DFT results

LiSr2ReO6 [I4/m], gap: G0W0 by the Bethe-Salpeter equation (on r2SCAN's bands) => Bethe-Salpeter binding energy E$_b$ of the first singlet exciton 1.134 eV, splitting between the lowest singlet and the lowest bright exciton 523 meV, offset above S$_1$ of the lowest singlet exciton that is not optically dark 444 meV, total oscillator strength of the lowest bright exciton 0.33 per nm³, lowest bright exciton oscillator strength for optimally polarised light 1.0 per nm³, singlet–triplet energy gap ΔE$_{ST}$ 475.0 meV
CsNbI$_4$Cl$_2$ [C2] by the Bethe-Salpeter equation (on r2SCAN's bands) => Bethe-Salpeter binding energy E$_b$ of the first singlet exciton 0.836 eV, splitting between the lowest singlet and the lowest bright exciton 302 meV, singlet–triplet energy gap ΔE$_{ST}$ 354.2 meV
SrCa$_2$WO$_6$ [Pc], gap: HSE06 by the Bethe-Salpeter equation (on r2SCAN's bands) => Bethe-Salpeter binding energy E$_b$ of the first singlet exciton 1.444 eV, splitting between the lowest singlet and the lowest bright exciton 581 meV, offset above S$_1$ of the lowest singlet exciton that is not optically dark 430 meV, total oscillator strength of the lowest bright exciton 0.32 per nm³, lowest bright exciton oscillator strength for optimally polarised light 1.0 per nm³, singlet–triplet energy gap ΔE$_{ST}$ 360.0 meV
(H$_3$O)MgF$_3$·6H$_2$O [R3] by the Bethe-Salpeter equation (on r2SCAN's bands) => Bethe-Salpeter binding energy E$_b$ of the first singlet exciton 1.749 eV, splitting between the lowest singlet and the lowest bright exciton 48 meV, offset above S$_1$ of the lowest singlet exciton that is not optically dark 48 meV, total oscillator strength of the lowest bright exciton 1.71 per nm³, lowest bright exciton oscillator strength for optimally polarised light 2.6 per nm³, singlet–triplet energy gap ΔE$_{ST}$ 307.7 meV
BaBe(BF4)F3 [P21] by the Bethe-Salpeter equation (on r2SCAN's bands) => Bethe-Salpeter binding energy E$_b$ of the first singlet exciton 1.879 eV, splitting between the lowest singlet and the lowest bright exciton 0.000 meV, total oscillator strength of the lowest bright exciton 0.23 per nm³, lowest bright exciton oscillator strength for optimally polarised light 0.7 per nm³, singlet–triplet energy gap ΔE$_{ST}$ 156.0 meV
Lu$_2$NbO$_5$(OH) [Pc] by the Bethe-Salpeter equation (on r2SCAN's bands) => Bethe-Salpeter binding energy E$_b$ of the first singlet exciton 1.155 eV, offset above S$_1$ of the lowest singlet exciton that is not optically dark 207 meV, singlet–triplet energy gap ΔE$_{ST}$ 151.7 meV
Na$_2$TaNbO$_6$ [R3], gap: HSE06 by the Bethe-Salpeter equation (on r2SCAN's bands) => Bethe-Salpeter binding energy E$_b$ of the first singlet exciton 1.635 eV, splitting between the lowest singlet and the lowest bright exciton 132 meV, total oscillator strength of the lowest bright exciton 0.65 per nm³, lowest bright exciton oscillator strength for optimally polarised light 1.0 per nm³, singlet–triplet energy gap ΔE$_{ST}$ 228.9 meV
elpasolite K$_2$LiInF$_6$, gap: HSE06 by the Bethe-Salpeter equation (on r2SCAN's bands) => Bethe-Salpeter binding energy E$_b$ of the first singlet exciton 2.149 eV, splitting between the lowest singlet and the lowest bright exciton 427 meV, total oscillator strength of the lowest bright exciton 6.04 per nm³, lowest bright exciton oscillator strength for optimally polarised light 6.0 per nm³, singlet–triplet energy gap ΔE$_{ST}$ 488.6 meV
K$_2$TlScF$_6$ [F$\bar{4}$3m] by the Bethe-Salpeter equation (on r2SCAN's bands) => Bethe-Salpeter binding energy E$_b$ of the first singlet exciton 1.659 eV, splitting between the lowest singlet and the lowest bright exciton 0.000 meV, total oscillator strength of the lowest bright exciton 12.69 per nm³, lowest bright exciton oscillator strength for optimally polarised light 12.7 per nm³, singlet–triplet energy gap ΔE$_{ST}$ 1191.3 meV
AlBO3 [C2/c], gap: HSE06 by the Bethe-Salpeter equation (on r2SCAN's bands) => Bethe-Salpeter binding energy E$_b$ of the first singlet exciton 0.666 eV, splitting between the lowest singlet and the lowest bright exciton 0.000 meV, offset above S$_1$ of the lowest singlet exciton that is not optically dark 0.000 meV, total oscillator strength of the lowest bright exciton 1.83 per nm³, lowest bright exciton oscillator strength for optimally polarised light 5.5 per nm³
Cs$_2$PtF$_6$ (caesium hexafluoroplatinate(IV)) [P$\bar{3}$m1] by the Bethe-Salpeter equation (on r2SCAN's bands) => Bethe-Salpeter binding energy E$_b$ of the first singlet exciton 4.395 eV, singlet–triplet energy gap ΔE$_{ST}$ 510.9 meV
BaPb2F6 [P3] by the Bethe-Salpeter equation (on r2SCAN's bands) => Bethe-Salpeter binding energy E$_b$ of the first singlet exciton 0.999 eV, splitting between the lowest singlet and the lowest bright exciton 0.000 meV, offset above S$_1$ of the lowest singlet exciton that is not optically dark 0.000 meV, total oscillator strength of the lowest bright exciton 1.78 per nm³, lowest bright exciton oscillator strength for optimally polarised light 5.3 per nm³, singlet–triplet energy gap ΔE$_{ST}$ 580.1 meV
vacancy-ordered double perovskite cesium hexabromohafnate, gap: HSE06 by the Bethe-Salpeter equation (on r2SCAN's bands) => Bethe-Salpeter binding energy E$_b$ of the first singlet exciton 1.445 eV, splitting between the lowest singlet and the lowest bright exciton 356 meV, total oscillator strength of the lowest bright exciton 1.97 per nm³, lowest bright exciton oscillator strength for optimally polarised light 2.0 per nm³, singlet–triplet energy gap ΔE$_{ST}$ 188.6 meV
LiBe(SO$_4$)F [C222$_1$] by the Bethe-Salpeter equation (on r2SCAN's bands) => Bethe-Salpeter binding energy E$_b$ of the first singlet exciton 1.963 eV, splitting between the lowest singlet and the lowest bright exciton 1047 meV, total oscillator strength of the lowest bright exciton 0.12 per nm³, lowest bright exciton oscillator strength for optimally polarised light 0.4 per nm³, singlet–triplet energy gap ΔE$_{ST}$ 462.9 meV
ThGe$_2$O$_6$ [P$\bar{3}$1m], gap: HSE06 by the Bethe-Salpeter equation (on r2SCAN's bands) => Bethe-Salpeter binding energy E$_b$ of the first singlet exciton 0.956 eV, splitting between the lowest singlet and the lowest bright exciton 294 meV, total oscillator strength of the lowest bright exciton 0.17 per nm³, lowest bright exciton oscillator strength for optimally polarised light 0.3 per nm³, singlet–triplet energy gap ΔE$_{ST}$ 18.4 meV
NaTlTc2O8 [I-4], gap: HSE06 by the Bethe-Salpeter equation (on r2SCAN's bands) => Bethe-Salpeter binding energy E$_b$ of the first singlet exciton 1.369 eV, singlet–triplet energy gap ΔE$_{ST}$ 344.4 meV
CsLi4Cl5 [P-4m2], gap: HSE06 by the Bethe-Salpeter equation (on r2SCAN's bands) => Bethe-Salpeter binding energy E$_b$ of the first singlet exciton 1.139 eV, splitting between the lowest singlet and the lowest bright exciton 197 meV, singlet–triplet energy gap ΔE$_{ST}$ 69.3 meV
KBF$_2$(OH)$_2$ [P2$_1$2$_1$2$_1$] by the Bethe-Salpeter equation (on r2SCAN's bands) => Bethe-Salpeter binding energy E$_b$ of the first singlet exciton 1.681 eV, splitting between the lowest singlet and the lowest bright exciton 266 meV, offset above S$_1$ of the lowest singlet exciton that is not optically dark 84 meV, total oscillator strength of the lowest bright exciton 1.01 per nm³, lowest bright exciton oscillator strength for optimally polarised light 3.0 per nm³, singlet–triplet energy gap ΔE$_{ST}$ 214.2 meV
Li3VO4 [Pmn21], gap: G0W0 by the Bethe-Salpeter equation (on r2SCAN's bands) => Bethe-Salpeter binding energy E$_b$ of the first singlet exciton 2.835 eV, splitting between the lowest singlet and the lowest bright exciton 328 meV, total oscillator strength of the lowest bright exciton 0.24 per nm³, lowest bright exciton oscillator strength for optimally polarised light 0.7 per nm³, singlet–triplet energy gap ΔE$_{ST}$ 363.0 meV
Rb2AgBiI6 [P-3], gap: HSE06 by the Bethe-Salpeter equation (on r2SCAN's bands) => Bethe-Salpeter binding energy E$_b$ of the first singlet exciton 0.545 eV, splitting between the lowest singlet and the lowest bright exciton 0.000 meV, total oscillator strength of the lowest bright exciton 0.51 per nm³, lowest bright exciton oscillator strength for optimally polarised light 0.8 per nm³, singlet–triplet energy gap ΔE$_{ST}$ 123.5 meV
Rb2KAlF6 [Fm-3m] by the Bethe-Salpeter equation (on r2SCAN's bands) => Bethe-Salpeter binding energy E$_b$ of the first singlet exciton 1.616 eV, splitting between the lowest singlet and the lowest bright exciton 447 meV, total oscillator strength of the lowest bright exciton 9.76 per nm³, lowest bright exciton oscillator strength for optimally polarised light 9.8 per nm³, singlet–triplet energy gap ΔE$_{ST}$ 183.9 meV
ZnHfTeO6 [P321] by the Bethe-Salpeter equation (on r2SCAN's bands) => Bethe-Salpeter binding energy E$_b$ of the first singlet exciton 0.598 eV, splitting between the lowest singlet and the lowest bright exciton 126 meV, offset above S$_1$ of the lowest singlet exciton that is not optically dark 0.000 meV, total oscillator strength of the lowest bright exciton 0.32 per nm³, lowest bright exciton oscillator strength for optimally polarised light 1.0 per nm³, singlet–triplet energy gap ΔE$_{ST}$ 168.8 meV
M'-yttrium orthotantalate [P2/c] by the Bethe-Salpeter equation (on r2SCAN's bands) => Bethe-Salpeter binding energy E$_b$ of the first singlet exciton 1.298 eV, splitting between the lowest singlet and the lowest bright exciton 531 meV, offset above S$_1$ of the lowest singlet exciton that is not optically dark 0.000 meV, total oscillator strength of the lowest bright exciton 0.62 per nm³, lowest bright exciton oscillator strength for optimally polarised light 1.8 per nm³, singlet–triplet energy gap ΔE$_{ST}$ 94.9 meV
SrMg(CO3)2 [R-3] by the Bethe-Salpeter equation (on r2SCAN's bands) => Bethe-Salpeter binding energy E$_b$ of the first singlet exciton 3.249 eV, splitting between the lowest singlet and the lowest bright exciton 1521 meV, total oscillator strength of the lowest bright exciton 0.37 per nm³, lowest bright exciton oscillator strength for optimally polarised light 0.6 per nm³, singlet–triplet energy gap ΔE$_{ST}$ 300.0 meV
Sr$_4$OI$_6$ [P6$_3$mc] by the Bethe-Salpeter equation (on r2SCAN's bands) => Bethe-Salpeter binding energy E$_b$ of the first singlet exciton 0.575 eV, splitting between the lowest singlet and the lowest bright exciton 108 meV, offset above S$_1$ of the lowest singlet exciton that is not optically dark 80 meV, total oscillator strength of the lowest bright exciton 0.28 per nm³, lowest bright exciton oscillator strength for optimally polarised light 0.4 per nm³
Cs$_4$BiO$_3$I [P3m1] by the Bethe-Salpeter equation (on r2SCAN's bands) => Bethe-Salpeter binding energy E$_b$ of the first singlet exciton 1.225 eV, splitting between the lowest singlet and the lowest bright exciton 0.000 meV, total oscillator strength of the lowest bright exciton 0.48 per nm³, lowest bright exciton oscillator strength for optimally polarised light 0.7 per nm³, singlet–triplet energy gap ΔE$_{ST}$ 565.1 meV
MgB$_2$O$_4$ (magnesium metaborate) [I$\bar{4}$] by the Bethe-Salpeter equation (on r2SCAN's bands) => Bethe-Salpeter binding energy E$_b$ of the first singlet exciton 0.719 eV, splitting between the lowest singlet and the lowest bright exciton 0.000 meV, total oscillator strength of the lowest bright exciton 3.03 per nm³, lowest bright exciton oscillator strength for optimally polarised light 9.1 per nm³, singlet–triplet energy gap ΔE$_{ST}$ 115.4 meV
RbSiF$_5$ [Pna2$_1$] by the Bethe-Salpeter equation (on r2SCAN's bands) => Bethe-Salpeter binding energy E$_b$ of the first singlet exciton 1.768 eV, splitting between the lowest singlet and the lowest bright exciton 642 meV, offset above S$_1$ of the lowest singlet exciton that is not optically dark 17 meV, total oscillator strength of the lowest bright exciton 1.14 per nm³, lowest bright exciton oscillator strength for optimally polarised light 3.4 per nm³, singlet–triplet energy gap ΔE$_{ST}$ 164.8 meV
Na$_6$TaNbSe$_8$ [F$\bar{4}$3m] by the Bethe-Salpeter equation (on r2SCAN's bands) => Bethe-Salpeter binding energy E$_b$ of the first singlet exciton 2.428 eV, splitting between the lowest singlet and the lowest bright exciton 254 meV, offset above S$_1$ of the lowest singlet exciton that is not optically dark 254 meV, total oscillator strength of the lowest bright exciton 0.15 per nm³, lowest bright exciton oscillator strength for optimally polarised light 0.1 per nm³, singlet–triplet energy gap ΔE$_{ST}$ 269.8 meV
CsLuO$_2$ [P6$_3$/mmc] by the Bethe-Salpeter equation (on r2SCAN's bands) => Bethe-Salpeter binding energy E$_b$ of the first singlet exciton 0.366 eV, splitting between the lowest singlet and the lowest bright exciton 8 meV, offset above S$_1$ of the lowest singlet exciton that is not optically dark 8 meV, total oscillator strength of the lowest bright exciton 0.53 per nm³, lowest bright exciton oscillator strength for optimally polarised light 1.6 per nm³
MgSiF$_6$ (magnesium silicofluoride) [P312] by the Bethe-Salpeter equation (on r2SCAN's bands) => Bethe-Salpeter binding energy E$_b$ of the first singlet exciton 1.876 eV, splitting between the lowest singlet and the lowest bright exciton 0.000 meV, offset above S$_1$ of the lowest singlet exciton that is not optically dark 0.000 meV, total oscillator strength of the lowest bright exciton 0.13 per nm³, lowest bright exciton oscillator strength for optimally polarised light 0.2 per nm³, singlet–triplet energy gap ΔE$_{ST}$ 336.5 meV
LaHCl$_2$ [P6$_3$/mmc] by the Bethe-Salpeter equation (on r2SCAN's bands) => Bethe-Salpeter binding energy E$_b$ of the first singlet exciton 1.811 eV, splitting between the lowest singlet and the lowest bright exciton 0.000 meV, total oscillator strength of the lowest bright exciton 2.43 per nm³, singlet–triplet energy gap ΔE$_{ST}$ 151.6 meV